Calculated properties

TiMoC₂ (R3̄m) / DFT (PBE) / formation energy -0.50 eV/atom
Sc2GaBiO6 (Cm) / WC (remark: doubtful: it includes the strain energy of another functional's geometry) / formation energy -2.50 eV/atom
GeSiC2 (P-6m2) / rev-vdW-DF2 / formation energy 0.57 eV/atom
Fe₄Mn (Fmmm) / MACE-MPA-0 (machine-learned potential) / formation energy 0.03 eV/atom
SrIn₂Si₂ (P4mm) / TPSS (remark: doubtful: it includes the strain energy of another functional's geometry) / formation energy 0.01 eV/atom
Hg8SeS4Te3 (Cmm2) / DFT (PBEsol) / formation energy 0.13 eV/atom
LuCuCr₃O₈ (P3m1) / PBE+U / formation energy -2.25 eV/atom
CaCuOSe (Cmcm) / DFT (PBE) / formation energy -1.33 eV/atom
TiReS₃Te (P3m1) / DFT (r2SCAN) (remark: doubtful: it includes the strain energy of another functional's geometry) / formation energy -0.64 eV/atom
KRbInCuCl₆ (F4̄3m) / DFT (r2SCAN) / formation energy -1.58 eV/atom
HfTiWN₃ (P3m1) / DFT (r2SCAN) (remark: doubtful: it includes the strain energy of another functional's geometry) / formation energy -1.26 eV/atom
Sr₂ZrTiO₆ (I4/m) / DFT (PBE) (remark: doubtful: it includes the strain energy of another functional's geometry) / formation energy -3.19 eV/atom
Ge₂In₂Te₅ (P3̄m1) / DFT (LDA) (remark: doubtful: it includes the strain energy of another functional's geometry) / formation energy -0.12 eV/atom
LiZn (Pm-3m) / DFT (PBEsol) / formation energy -0.13 eV/atom
YAlN₂ (P3m1) / SevenNet-0 (machine-learned potential) / formation energy -1.25 eV/atom
MoPtS₄ (P6̄m2) / PBE+D3(BJ) / formation energy -0.39 eV/atom
CSi₇ (R3) / PET-OMat-S (machine-learned potential) / formation energy 0.27 eV/atom
SrNbO3 (P4/mbm) / DFT (PBE) / formation energy -3.05 eV/atom
Al₄B₂N₃Sb₃ (P3m1) / rev-vdW-DF2 / formation energy -0.26 eV/atom
ZrAlInC (P6̄m2) / LAK (remark: doubtful: it includes the strain energy of another functional's geometry) / formation energy -0.26 eV/atom
Sn₂CdZnO₄ (Pm) / DFT (LDA) (remark: doubtful: it includes the strain energy of another functional's geometry) / formation energy -1.23 eV/atom
V₆AlSiC₄ (P6̄m2) / PET-MAD-S 1.6 (machine-learned potential) / formation energy -0.63 eV/atom
Hf2ZrNb2N5 (R-3m) / DFT (r2SCAN) (remark: doubtful: it includes the strain energy of another functional's geometry) / formation energy -1.61 eV/atom
Ga₂BSbAs₂ (P3m1) / PET-OMAD-S (machine-learned potential) / formation energy -0.05 eV/atom
Mn₂NiO₃ (P3̄m1) / DFT (PBE) / formation energy -1.08 eV/atom
TiSiCSn (Pmm2) / DFT (LDA) (remark: doubtful: it includes the strain energy of another functional's geometry) / formation energy 0.43 eV/atom
PbGe7 (P3m1) / SevenNet-0 (machine-learned potential) / formation energy 0.08 eV/atom
Au₂BiAsO₈ (C2) / DFT (PBE) (remark: doubtful) / formation energy -0.50 eV/atom
CdBi₂SnS₆, 2D form / DFT (PBEsol) / formation energy -0.26 eV/atom
In₇AlAs₆Sb₂ (Pm) / r²SCAN+D3(BJ) (remark: doubtful: it includes the strain energy of another functional's geometry) / formation energy -0.33 eV/atom
MgHgS2 (R3m) / DFT (r2SCAN) / formation energy -0.91 eV/atom
ScVC₂ (R3̄m) / DFT (PBEsol) (remark: doubtful: it includes the strain energy of another functional's geometry) / formation energy -0.51 eV/atom